Simulation summary

Mn3Fe5 (Cmmm) by r2SCAN -> modulus of rigidity (G) 59 GPa, Young's modulus E 151 GPa
tetragonal Gd<sub>2</sub>Mo<sub>3</sub>O<sub>12</sub> by r2SCAN -> calculated density 4.47 g/cm^3, ΔE vs. competing phases 10 meV/atom, cohesive energy (E<sub>coh</sub>) 6.16 eV atom⁻¹ [experiment: Gd2Mo3O12 (phase not stated): density = 4.58 g/cm³ (single crystal)]
Y4GeTe3 (Cmmm) by r2SCAN+rVV10 -> calculated density 5.97 g/cm^3, ΔE vs. competing phases 4 meV/atom, cohesive energy (E<sub>coh</sub>) 5.16 eV atom⁻¹, D(E<sub>F</sub>) 0.37 per eV per atom
Ni<sub>6</sub>O<sub>7</sub> (P-1) by r2SCAN+U -> site magnetic moment (max.) 1.66 Bohr magnetons, net magnetization 0.00 T, energy gain of the FM state over the most stable alternative spin configuration -53 meV per magnetic atom
CaSc<sub>2</sub>O<sub>4</sub> (Pnma) by HSE06 -> calculated energy band gap 5.2 eV
Ag7Ga5 (C2/m) by r2SCAN+rVV10 -> modulus of rigidity (G) 17 GPa, Young's modulus E 49 GPa
Hg2ZnTe3 (Cc), (22-1) surface by r2SCAN+rVV10 -> surface energy σ 0.4 J m-2
LaGaTe2 (Cmcm) by r2SCANh -> atomic volume 33 Å³ per atom
La<sub>3</sub>CSb (P4/mbm) by r2SCAN -> compression modulus 67 GPa
(100) SmSbO<sub>4</sub> surface (P2<sub>1</sub>/c) by r2SCAN -> surface energy σ 1.1 J m-2
PtTl3 (P6322) by r2SCAN -> net magnetic moment μ 0.0 μ_B/atom
chalcopyrite ZnSiAs2 (I-42d), (110) surface by the study of adsorption in HSE06+D4 (starting from r2SCAN's structures) -> E<sub>ads</sub> of CO (HSE06+D4) -0.49 eV